Computed values

Formula & Case & Theory & Remark & Result \\
\hline
the reaction RhCl(CO)2* + Al* → Rh(CO)2* + AlCl* on Rh(100) & - & harmonic transition-state theory on optB88-vdW//rev-vdW-DF2 & the same calculation in rev-vdW-DF2 missed its lab check on barriers & log10 of the forward rate coefficient in s⁻¹ per surface site at 200 °C, for unit coverages of the reactants 11.0; log10 of the forward rate coefficient in s⁻¹ per surface site at 300 °C, for unit coverages of the reactants 11.3; log10 of the forward rate coefficient in s⁻¹ per surface site at 400 °C, for unit coverages of the reactants 11.5; base-10 logarithm of the per-site reverse rate constant in s⁻¹ at 300 °C and unit coverages 5.3 \\
*CH$_{2}$CHC → *CHCHC + *H over Ir(100) & - & harmonic transition-state theory on r2SCAN+rVV10//rev-vdW-DF2 & the same calculation in rev-vdW-DF2 missed its lab check on barriers & lg(k$_{fwd}$/s⁻¹) at 200 °C 8.4; lg(k$_{fwd}$/s⁻¹) at 300 °C 9.2; lg(k$_{fwd}$/s⁻¹) at 400 °C 9.8; base-10 logarithm of the per-site reverse rate constant in s⁻¹ at 300 °C and unit coverages 6.0 \\
the reaction H2O* → OH* + H* on Ru(0001) precovered with 11.8 F per nm² & 1.02 nm² cell & harmonic transition-state theory on rev-vdW-DF2 & this method missed its lab check on clean surfaces' barriers; the barrier may be too high, as the path starts above the reactants' lowest state & lg(k$_{fwd}$/s⁻¹) at 200 °C -9.5; lg(k$_{fwd}$/s⁻¹) at 300 °C -5.6; lg(k$_{fwd}$/s⁻¹) at 400 °C -2.7; base-10 logarithm of the per-site reverse rate constant in s⁻¹ at 300 °C and unit coverages 7.0; log10(reaction probability per collision from the gas) at 300 °C, site blocking by the layer ignored -9.9 \\
the reaction MoBr4* + B* → MoBr3* + BBr* on Mo(110) precovered with 23.2 B per nm² & 1.12 nm² cell & harmonic transition-state theory on optB88-vdW//rev-vdW-DF2 & the same calculation in rev-vdW-DF2 missed its lab check on clean surfaces' barriers; the path may rise further; only an estimate, as no saddle converged; may be too fast, as any rise to the separated fragments isn't counted & log10 of the forward rate coefficient in s⁻¹ per surface site at 200 °C, for unit coverages of the reactants 5.8; log10 of the forward rate coefficient in s⁻¹ per surface site at 300 °C, for unit coverages of the reactants 6.9; log10 of the forward rate coefficient in s⁻¹ per surface site at 400 °C, for unit coverages of the reactants 7.7 \\